Simulation summary

According to r2SCAN meta-GGA, LaPt2CuGa2 in Cmmm has an ε″ (interband, 3 eV) of 7.6 and an ε″ (interband, 5 eV) of 9.6.

According to r2SCAN+U, Rb3Tl3CoF8 in R-3m has an electron effective mass in the ab plane of 1.5 m0 and a c-axis electron effective mass of 9.6 m0.

At the r2SCAN meta-GGA level, ordered Ti2Ga0.5Al2.5 in P4/m shows a n(Al 3p) per atom summed over filled states of 2.3 and an Al 3p-band center vs. EF (occupied states) of -3.22 eV.

At the r2SCAN meta-GGA level, Sc2ZnAl9 in P4/mmm (remark: metallic, and in good metals electrons carry most of the heat) shows a ratio of bulk to shear moduli (K/G) of 2.52, a longitudinal elastic wave velocity (vl) of 6.49 km s⁻¹, a shear wave velocity of 3.31 km s⁻¹, a vm of 3.70 km s⁻¹, a θD of 431 K and a minimum phonon thermal conductivity of 1.1 W/mK.

According to r2SCAN shifted to the HSE06 gap, Cs2Zr(IO3)6 in R-3 has an ordinary refractive index at 589 nm of 1.95 and a RI at 589 nm (along c) of 2.04.

At the r2SCAN meta-GGA level, Heusler YbAu2In shows a reflectivity for light of wavelength 450 nm of 74 %, a reflectivity for light of wavelength 550 nm of 84 %, a reflectivity for light of wavelength 633 nm of 84 % and a reflectivity for light of wavelength 650 nm of 84 %.

At the r2SCAN meta-GGA level, VMn3P4 in Pm shows a product of resistivity and electron mean free path along the least favourable axis of 35.8 ×10⁻¹⁶ Ω m².

According to r2SCAN meta-GGA, Y2Pd4InGa3 in P-4m2 has an Y-site Vzz of 4.25 ×10²¹ V/m², a (Vxx − Vyy)/Vzz at the Y site of 0.13, an In-site Vzz of -9.71 ×10²¹ V/m², a (Vxx − Vyy)/Vzz at the In site of 0.00, a magnitude of the In quadrupole coupling constant of 181 MHz and a frequency of the uppermost In NQR line of 30.2 MHz.

At the r2SCAN meta-GGA level, RuPdGa2 in Fm-3m shows a DOS at EF of 0.41 per eV per atom.

At the r2SCAN shifted to the HSE06 gap level, NaCaB5O9 in P2_1/c shows a refractive index n (λ → ∞) of 1.59, a high-frequency relative permittivity of 2.51, an index of refraction n for 589 nm light of 1.60, a long-wavelength birefringence of 0.050, a birefringence (λ = 589 nm) of 0.052 and a V-number of 80.

According to HSE06 hybrid DFT, K2LiPu3O12 in R-3m has a theoretical direct band gap of 2.59 eV.

According to r2SCAN meta-GGA, Ba2Ag4ZnGa3 in P-4m2 (remark: elastically unstable) has a ρ_calc of 6.96 g/cm³.

According to r2SCAN+rVV10 shifted to the HSE06 gap, CsRbGd2Te4 in P-6m2 has a theoretical onset–gap separation (E_onset − E_gap) of 0.33 eV, a direct absorption onset at α = 10 μm⁻¹ of 2.75 eV, a direct absorption coefficient at 589 nm of 0.32 per μm and a theoretical maximum power conversion efficiency of a 0.5 μm thick solar cell from direct absorption of 15.3 %.

According to r2SCAN meta-GGA, Sc3Pd7 in C2/m has a reflectivity for light of wavelength 450 nm of 52 %, a reflectivity for light of wavelength 550 nm of 52 %, a reflectivity for light of wavelength 633 nm of 50 % and a reflectivity for light of wavelength 650 nm of 50 %.

At the r2SCAN meta-GGA level, MnRh4 in I4/m shows a largest spin magnetic moment in an atom-centered sphere of 3.74 Bohr magnetons.

According to r2SCAN+rVV10, C12H10AgN5O3 in P-1 has a n(Ag 4d) per atom summed over filled states of 9.8, a centre of gravity of the occupied Ag 4d states with respect to the top of the valence band of -1.69 eV, a n(C 2p) per atom summed over filled states of 2.8, a centre of gravity of the occupied C 2p states with respect to the top of the valence band of -5.44 eV, a n(O 2p) per atom summed over filled states of 4.5 and a centre of gravity of the occupied O 2p states with respect to the top of the valence band of -3.30 eV.